DFT results

Calculations on HfRh6Si3P (space group P-6m2) with DFT-r2SCAN yield an atomic volume of 13.9 Å3/atom.
With DFT-r2SCAN, we obtain for Ba₂Ir₃O₈ (space group P1̄, No. 2) an atomic volume of 15.2 Å3/atom.
With DFT-r2SCAN, we obtain for MgC₂ (magnesium acetylide) (space group P4₂/mnm, No. 136) an atomic volume of 12.7 Å3/atom.
With DFT-r2SCAN, we obtain for Cu2Au5 (space group C2/c) an atomic volume of 16.0 Å3/atom.